Computed values

Ruddlesden-Popper Sr4Ti3O10 with 4 Ba for Sr in 2 formula units, lowest arrangement found, stress-free, space group Fmm2, the ideal Ruddlesden-Popper cell's axes a ≤ b, single domain at 0 K and fixed strain | DFT-PBEsol (remark: the same calculation in r2SCAN+rVV10 missed its lab check; functionals disagree over twofold along one direction; functionals disagree on whether it's polar; the cell is polar, so this may be a frozen ferroelectric's response) | smallest principal static dielectric constant ε<sub>s</sub>,min 46.9 | middle eigenvalue of ε<sub>static</sub> 162 | maximum principal static relative permittivity 244
Ca/Hf co-doped BaTiO<sub>3</sub> perovskite (1 Ca replacing Ba and 1 Hf replacing Ti per 8 f.u.), one quasi-random atomic arrangement, lattice vectors frozen at their stress-free values, symmetry R3m, pseudo-cubic axes a, b, c from shortest to longest, one domain at 0 K | r2SCAN+rVV10 with PBEsol's Born charges and ε∞ (remark: this method missed its lab check; the cell is polar, so this may be a frozen ferroelectric's response) | smallest principal static dielectric constant ε<sub>s</sub>,min 30.5 | middle eigenvalue of ε<sub>static</sub> 59.6 | maximum principal static relative permittivity 59.6